DFT results

the reaction TaCl* → Ta* + Cl* on Al-terminated Al$_3$Ta(110) precovered with 17.2 Al per nm² (in-plane cell area 1.4 nm²) was studied in harmonic transition-state theory on rev-vdW-DF2 (remark: this method missed its lab check on clean surfaces' barriers; the surface itself rearranges; an adsorbed state may be short-lived; a lower path, on which other bonds change too, may exist), where its log10 of the backward rate constant in s⁻¹ (300 °C, per site at unit coverages) equals 11.7. Within PBEsol on HSE06 geometries, the (N$_{C}$–Si$_{C}$) defect complex in 4H-SiC (4H polytype, charge 0, spin 1/2, on the hexagonal site of C and the quasi-cubic site of C, about Cs symmetry, nucleus: C with 4 Si at 1.88 to 1.89 Å, 5.26 Å from the atom with the most spin) (remark: this charge is never the stable one) is found to have an isotropic ¹³C hyperfine coupling a of 21.5 MHz, an axial ¹³C hyperfine coupling b (A∥ = a + 2b) of 0.12 MHz and a net spin on the atom (in its Voronoi cell) of 0.005 electrons.